## copper aluminum telluride CuAl5Te8 in C2, monoclinic
r²SCAN+rVV10 results
calculated smallest direct gap including spin–orbit coupling (SOC): 1.07 eV

## bismuth magnesium indium oxide BiMg2InO6 in R3, rhombohedral
r2SCAN results
calculated smallest direct gap including spin–orbit coupling (SOC): 1.82 eV

## sodium thallium iodide Na3Tl5I8 in R-3m, rhombohedral
r²SCAN+rVV10 results
calculated smallest direct gap including spin–orbit coupling (SOC): 1.79 eV

## Na5TaO5 in C2/c
r2SCAN results
calculated smallest direct gap including spin–orbit coupling (SOC): 3.08 eV